DFT results

compound  symmetry  system  functional  remark  result
TiAlN2  I41/amd  Ni migration by the vacancy mechanism, an ordered alloy, on N's site, paired with a vacancy of N  r²SCAN  -  Bader charge of Ni (at the transition state) -1.46 e; magnetic moment of Ni (at the transition state) 0.01 μB; relaxation volume (at the transition state) 15.2 Å³; shortest Ni-N distance (at the transition state) 1.83 Å; shortest Ni-Ti distance (at the transition state) 2.17 Å; shortest Ni-Al distance (at the transition state) 2.21 Å
monoclinic HfO₂  P2₁/c  point defect N_O, lowest-energy structure taken separately for each charge  DD-r²SCAN  not checked against measurements  relaxation volume (charge +2, Fermi level at the valence band top) 2.5 Å³; relaxation volume (charge +2, Fermi level at the conduction band bottom) 5.0 Å³
amorphous SiO2 with 4.1 OH per nm², carrying the product of O-H* + MoCp2H2 → O-MoH(C5H5)2* + H2  -  reaction MoH(C5H5)2* + H2 → MoH2(C5H5)2* + H* (with that H on an atom that held the fragment), 1.45 nm² cell  rev-vdW-DF2//r²SCAN+rVV10  not checked against measurements; a product has no bond to the surface, and might desorb; one patch of a glass that a learned potential made; other bonds change too; the precursor's own reaction is doubtful; the slab has a lower form  reaction energy (from the separated reactants to the adsorbed products) -0.24 eV
dissociation of adsorbed CH₃CHCH₂ into adsorbed CH₃CHCH and H on Mo/Si-terminated tetragonal MoSi₂(110)  -  -  harmonic transition-state theory on RPBE//rev-vdW-DF2  -  log10 of the forward rate constant in s⁻¹ (200 °C) 7.7; log10 of the forward rate constant in s⁻¹ (300 °C) 8.7; log10 of the forward rate constant in s⁻¹ (400 °C) 9.4; log10 of the backward rate constant in s⁻¹ (300 °C, per site at unit coverages) 7.6; log10 of the reaction probability per collision from the gas (300 °C) -8.3
amorphous form of InGaZnO₄  -  O atom (bonded to 1 In, 1 Ga and 1 Zn; 3.67 Å from the defect) at an O vacancy (charge +2; the missing O was bonded to 2 In, 1 Ga and 1 Zn; nearest metals Ga at 2.2 Å, Zn at 2.4 Å, In at 2.4 Å, In at 3.0 Å and Zn at 3.4 Å)  LAK on r²SCAN geometries  such values missed their lab check; a learned potential made the glass; the sign means little, as η is near 1  quadrupole coupling C_Q of ¹⁷O -4.52 MHz
the reaction SiH3F* → SiH3* + F* on Mo(110)  -  -  harmonic transition-state theory on rev-vdW-DF2  this method missed its lab check on barriers; it probably has a faster way to split  log10 of the forward rate constant in s⁻¹ (200 °C) -1.1; log10 of the forward rate constant in s⁻¹ (300 °C) 1.3; log10 of the forward rate constant in s⁻¹ (400 °C) 3.0; log10 of the backward rate constant in s⁻¹ (300 °C, per site at unit coverages) 2.3; log10 of the reaction probability per collision from the gas (300 °C) 0.0
Si-C hydrolysis step in acidic wet etching of SiCN (modeled by the Si(NH₂)₃-CH₂SiH₃ cluster) with aqueous H₃O⁺  -  with 3 extra explicit water molecules and 1 M etchant, via an associative route  r²SCAN-D4/SMD//B3LYP-D4  this method missed its lab check; probably overstates the barrier, as another protonated group would leave first  Gibbs energy barrier at 25 °C (largest rise from the reactants or any minimum reached first) 126.8 kJ/mol; log10 of the Eyring rate per bond in s⁻¹ (25 °C, 1 mol/L of etchant) -9.4
a 5-atom Al cluster on W(110)  -  lowest flat-lying form  r²SCAN+rVV10  -  shortest Al-Al distance within the cluster 2.65 Å; shortest distance to a surface W atom 2.60 Å; net Bader charge on the cluster 3.11 e; net Hirshfeld spin moment on the cluster 0.0 μB; adhesion energy against the free cluster frozen in this shape (positive if bound) 14.39 eV
the gas-phase ligand exchange NbCl5 + SiH(CH3)3 → NbHCl4 + SiCl(CH3)3  -  -  ωB97M-V//ωB97X-D3(BJ)  not checked against measurements  reaction enthalpy at 298 K -22.3 kJ/mol; Gibbs energy of reaction at 100 °C and 1 bar -27.4 kJ/mol; Gibbs energy of reaction at 200 °C and 1 bar -29.0 kJ/mol; Gibbs energy of reaction at 300 °C and 1 bar -30.7 kJ/mol; Gibbs energy of reaction at 400 °C and 1 bar -32.5 kJ/mol
fluorine-terminated m-ZrO₂(1̄11) with a F surface density of 18.0 nm⁻²  -  reaction Zr(C2H5)* + F* + C2H6(g) → Zr(C2H5)2* + HF(g) at a top Zr atom (originally bonded to already come out onto the surface, 6.4 Å from its site, and has 6 F), restructured surface, 1.33 nm² supercell  ωB97M-V//r²SCAN+rVV10  not checked against measurements; includes a rearrangement of the surface; the surface has many rebuilt forms, and lower ones may exist; the surface is metastable, as it has a lower form  reaction energy of the ligand's uptake 2.59 eV
gaseous TaF4(NCO)  -  -  PBE0-D3(BJ)  -  shortest Ta-F distance (centre to ligand) 1.846 Å; longest Ta-F distance (centre to ligand) 1.876 Å; Ta-N distance (centre to ligand) 1.934 Å; intrinsic atomic orbital charge on the central Ta 2.16 e; Bader charge on the central Ta 3.19 e
CoSi₂  Fm3̄m  fluorite phase, compressive loading parallel to [110], uniaxial stress condition  r²SCAN  not checked against measurements; approximate; only a few wavevectors were tested  true stress at the first instability (by a soft phonon) 8.28 GPa; engineering compressive strain at the first instability 5.7 %
gas-phase negative ion formation via e⁻ + TaFCl₃ → TaCl₃⁻ + F  -  -  PBE0-D3(BJ)//ωB97X-D3(BJ)  not checked against measurements; a ground state's spin is unsure  thermochemical threshold energy at 0 K 4.40 eV
Si₃W₅  I4/mcm  chlorine displaced off-center from the tungsten lattice site, W-16k site  PBEsol + defect scattering theory  not checked against measurements; spin-orbit coupling would change it  residual resistivity in the dilute limit (averaged over directions) 52.6 μΩ cm per at.%
Nb in place of one Ni atom 0.3 Å below the Ni/Si-terminated NiSi(111) surface  -  axes b < a < c, Nb relaxes off the site  RPBE on rescaled rev-vdW-DF2 geometries  the same calculation in rev-vdW-DF2 missed its lab check on pure metals  substitution energy (Nb taken from solid Nb, Ni returned to ferromagnetic solid Ni) 0.77 eV; segregation energy (from the like site 4.0 Å deep, negative if this site is favored) -0.73 eV
the aqueous cleavage of the Sn-O bond of Sn(OH)3-OSn(OH)3 (a cluster model of SnO2) by water  -  3 further explicit waters, in pure water, hydrolysis  PBE0-D3(BJ)/SMD//B3LYP-D4  this method missed its lab check; includes the metal's uptake of water; the metal may hold too few waters; forms with a further bridge, which can be much lower, were left out  Gibbs energy of the reactant complex relative to the separated reactants (25 °C) -63.2 kJ/mol; Gibbs energy of the transition state relative to the separated reactants (Sn-O breaks, 25 °C) -22.2 kJ/mol; Gibbs energy of the product complex relative to the separated reactants (25 °C) -30.7 kJ/mol